r2SCAN+rVV10 run on Cs8As2Te (Immm) finished: density = 4.49 g/cm³
r2SCAN run on LaScRuO6 (P312) finished: V_zz at the La nucleus = -7.06 ×10²¹ V/m², (V_xx − V_yy)/V_zz at the La site = 0.00, absolute value of the nuclear quadrupole coupling constant of lanthanum = 35.2 MHz, frequency of the uppermost La NQR line = 7.53 MHz, V_zz at the Sc nucleus = 1.27 ×10²¹ V/m², (V_xx − V_yy)/V_zz at the Sc site = 0.00
r2SCAN+U run on Pu(OH)2Cl (P2_1/m) finished: mean Pu Bader volume = 17.9 Å3, mean O Bader volume = 13.0 Å3, mean H Bader volume = 2.5 Å3, mean Cl Bader volume = 27.3 Å3
r2SCAN+rVV10 run on BaYAlTe4 (P2_1/m) finished: density of states effective mass for electrons = 0.49 m_e, conduction-band effective DOS at 300 K = 8.7e+18 cm⁻³, splitting between the lowest and second-lowest conduction bands = 0.59 eV, hole effective mass = 0.58 m_e, hole density-of-states effective mass = 0.91 m_e, hole effective density of states (Nv) at 300 K = 2.2e+19 cm⁻³
r2SCAN run on Ba2CaIn3Sn4 (P-4m2) (remark: elastically unstable) finished: elastic stiffness constant C11 = 45.5 GPa, elastic stiffness constant C12 = 31.6 GPa, elastic stiffness constant C13 = 32.0 GPa, elastic stiffness constant C33 = 52.2 GPa, elastic stiffness constant C44 = -0.7 GPa, elastic stiffness constant C66 = 15.0 GPa
r2SCAN run on Li3Mg2AuO6 (C2/m) finished: formation energy = -1.87 eV per atom
HSE06 run on PbMoF5 (C2/c) finished: calculated band-gap energy = 3.77 eV
HSE06 run on C10H10CuN2O4 (P-1) finished: calculated band-gap energy = 3.87 eV
r2SCAN run on Zr6PdGe2 (P-62m) (remark: metallic, and in good metals electrons carry most of the heat) finished: B/G ratio = 2.02, speed of sound (longitudinal) = 5.33 km/s, transverse speed of sound = 2.91 km/s, average elastic wave velocity v_m = 3.25 km/s, θ_Debye = 354 K, κ_min = 0.83 W/m·K
r2SCAN run on Pt4Cu3Ge (I4/mmm) finished: DOS(E_F) (with SOC) = 0.36 per eV per atom
r2SCAN run on Ti2S3 (R-3) finished: imaginary part of the interband dielectric function at 3 eV = 7.2, imaginary part of the interband dielectric function at 5 eV = 8.5
r2SCAN run on Sr3Ag2Sn7 (P2/m) finished: imaginary part of the interband dielectric function at 3 eV = 12, imaginary part of the interband dielectric function at 5 eV = 4.6